Calculated properties

According to HSE06 on HSE06+D3(BJ) geometries, an O atom (bonded to 4 Hf at 2.11 to 2.34 Å; 2.4 Å from the defect's centre; 4.7 Å into the amorphous HfO2 from the interface) at an O vacancy (charge +2; 5.2 Å into the amorphous HfO2 from the interface) in a stack of amorphous HfO2 on monolayer WS2 (remark: one small model of the interface; includes a wider rearrangement of the stack) has an intrinsic-atomic-orbital (IAO) charge of O (ground state) of -0.80 e.

At the HSE level, an O atom (bonded to 1 Ga at 1.88 Å, 1 In at 2.13 Å and 1 Hf at 2.15 Å; bonded to the added Hf; 3.3 Å into the amorphous InGaZn4O7 from the interface) at Hf on Zn's site with added H (charge +3; 3.5 Å into the amorphous InGaZn4O7 from the interface) in a stack of all-amorphous HfO2-on-InGaZn4O7 stack (remark: one small model of the interface; includes a wider rearrangement of the stack) shows an intrinsic-atomic-orbital (IAO) charge of O (ground state) of -0.83 e.

At the HSE level, an O atom (bonded to 1 Al at 1.78 Å, 1 Ga at 1.87 Å and 1 In at 2.35 Å; bonded to the added Al; 3.9 Å into the amorphous InGa3Zn2O8 from the interface) at Al on Ga's site (charge 0; 2.1 Å into the amorphous InGa3Zn2O8 from the interface) in a stack of amorphous Al2O3 on amorphous InGa3Zn2O8 (remark: one small model of the interface) shows an intrinsic-atomic-orbital (IAO) charge of O (ground state) of -0.89 e.

According to HSE, an O atom (bonded to 1 Ga at 1.85 Å, 1 Zn at 2.01 Å and 1 In at 2.13 Å; 3.1 Å from the defect's centre; 4.5 Å into the amorphous InGaZnO4 from the interface) at an O vacancy with added F (charge +1; 1.9 Å into the amorphous InGaZnO4 from the interface) in a stack of model 2 of an amorphous SiO2 film on amorphous InGaZnO4 (remark: one small model of the interface) has an intrinsic-atomic-orbital (IAO) charge of O (ground state) of -0.93 e.